the reaction Sc(Me-amd)Cp2* → ScCp2* + Me-amd* on Al/Sc-terminated Al3Sc(111) precovered with 2.0 (Cp) per nm² (2.03 nm² cell, Me-amd: N,N'-dimethylacetamidinate) was studied in harmonic transition-state theory on RPBE//rev-vdW-DF2 (remark: the barrier may be too high, as the path starts above the reactants' lowest state; the layer rearranges into a higher form than its reference, and a lower one may exist; DFT didn't follow the whole path; may be too fast, as any rise to the separated fragments isn't counted; the reactant is unbound in this method, so this means little), where its log10 of the rate constant of the forward reaction in s⁻¹ at 200 °C equals -25.2, its log10 of the rate constant of the forward reaction in s⁻¹ at 300 °C equals -19.0 and its log10 of the rate constant of the forward reaction in s⁻¹ at 400 °C equals -14.7. the reaction Si2H6* → 2 SiH3* on Si-terminated IrSi(011) (axes b < a < c) precovered with 7.6 Si per nm² (slab cell with a surface area of 1.57 nm²) was studied in harmonic transition-state theory on rev-vdW-DF2 (remark: this method missed its lab check on clean surfaces' barriers), where its log10 of the rate constant of the forward reaction in s⁻¹ at 200 °C equals 4.3, its log10 of the rate constant of the forward reaction in s⁻¹ at 300 °C equals 5.6, its log10 of the rate constant of the forward reaction in s⁻¹ at 400 °C equals 6.5, its log10 of the backward rate constant in site⁻¹ s⁻¹ at 300 °C and unit coverages equals -2.8 and its log10 of the fraction of gas-phase collisions with the surface that lead to reaction at 300 °C equals -6.1.